Simulation summary

r²SCAN+SOC predicts that Fr2KYCl6 (Fm-3m, #225) (remark: doubtful) has a hole mass (harmonic mean over directions) of 2.572 m_e.
BLYP gives CsRbCa2Bi2 (P4mm, #99) a hole mass (harmonic mean over directions) of 2.800 m_e, a shear modulus (Hill average) of 7.66 GPa, a Young's modulus (Hill average) of 19.38 GPa, an elastic constant C11 of 30.63 GPa and an elastic constant C12 of 3.58 GPa.
r²SCAN gives NaMg2InSe2S2 (Fmm2, #42) (remark: doubtful) a hole mass (harmonic mean over directions) of 0.781 m_e.
rSCAN gives RbMgTlF4 (I4mm) a hole mass (harmonic mean over directions) of 1.167 m_e.
LDA+SOC predicts that NaLiTe (F-43m, #216) has a hole mass (harmonic mean over directions) of 0.477 m_e.
vdW-DF3-opt1 gives arsenic sulfoiodide (P21/m, #11) a hole mass (harmonic mean over directions) of 0.655 m_e.
r²SCAN predicts that HgBe5S3Se3 (P3m1, #156) has a hole mass (harmonic mean over directions) of 0.726 m_e.
SCAN+rVV10 predicts that Al3As2Sb (P3m1) has a hole mass (harmonic mean over directions) of 0.246 m_e.
PBEsol+U gives CuAgV2O6 (R3, #146) a hole mass (harmonic mean over directions) of 2.046 m_e.
PBEsol+D3 predicts that SrGaAlSe4 (P4/nbm, #125) has a hole mass (harmonic mean over directions) of 0.648 m_e.
r²SCAN gives CsLiZnSe2 (I-4m2, #119) a hole mass (harmonic mean over directions) of 0.638 m_e.
mBEEF predicts that Hg2Cd2Se2TeS (P1) has a hole mass (harmonic mean over directions) of 0.111 m_e.
HLE17 predicts that CaPbSSe (R3m, #160) has a hole mass (harmonic mean over directions) of 0.387 m_e.
TASK predicts that LaAgCdSb2 (P3m1) has a hole mass (harmonic mean over directions) of 0.200 m_e.
optB88-vdW gives Hf3S5Se (R3) a hole mass (harmonic mean over directions) of 0.694 m_e.
r²SCAN predicts that CsSr2O6I (R-3, #148) (remark: doubtful) has a hole mass (harmonic mean over directions) of 3.532 m_e.
r²SCAN gives RbKSeS (P3m1, #156) a hole mass (harmonic mean over directions) of 2.052 m_e.
LDA (VWN) gives Sr2Ca2As2S (I4/mmm, #139) a hole mass (harmonic mean over directions) of 0.277 m_e.
r²SCAN gives Cs2ZnTiTe4 (I-42m, #121) (remark: doubtful) a hole mass (harmonic mean over directions) of 1.675 m_e.
MS1 predicts that YInOSe2 (P4/nmm, #129) (remark: doubtful) has a hole mass (harmonic mean over directions) of 0.571 m_e.
r²SCAN gives K3NaO2 (P-4m2, #115) (remark: doubtful: two programs disagree under PBEsol) a hole mass (harmonic mean over directions) of 4.181 m_e.
PBEsol+D3 gives Mg3In2Se6 (R3, #146) a hole mass (harmonic mean over directions) of 0.443 m_e.
PBEsol gives BaSrZnAs2 (Cmc21, #36) a hole mass (harmonic mean over directions) of 0.232 m_e, a shear modulus (Hill average) of 26.12 GPa, a Young's modulus (Hill average) of 65.44 GPa, a Poisson's ratio (Hill average) of 0.253 and a longitudinal speed of sound in a polycrystal of 3.875 km/s.
WC predicts that magnesium phosphide (P-3m1, #164) has a hole mass (harmonic mean over directions) of 0.298 m_e.
optB86b-vdW predicts that Sc5AgS8 (F-43m, #216) has a hole mass (harmonic mean over directions) of 0.856 m_e.
PBEsol predicts that Ba3GeS4O (R3m, #160) (remark: doubtful) has a hole mass (harmonic mean over directions) of 1.025 m_e.
r²SCAN predicts that CaSn3Te4 (Pm-3m, #221) (remark: doubtful: the gap is so narrow that the bands may be inverted) has a hole mass (harmonic mean over directions) of 0.036 m_e.
AM05 predicts that Mg4CdZnO6 (P-3m1, #164) has a hole mass (harmonic mean over directions) of 1.167 m_e.
LDA predicts that CsZnInBr6 (P312, #149) (remark: doubtful) has a hole mass (harmonic mean over directions) of 1.665 m_e.
LDA predicts that NaGaGeS4 (I-4, #82) has a hole mass (harmonic mean over directions) of 0.886 m_e.
r²SCAN gives Al5PAsSb3 (R3m, #160) a hole mass (harmonic mean over directions) of 0.244 m_e.
AM05 predicts that Sc2AlGaW2O12 (P-3) has a hole mass (harmonic mean over directions) of 1.046 m_e.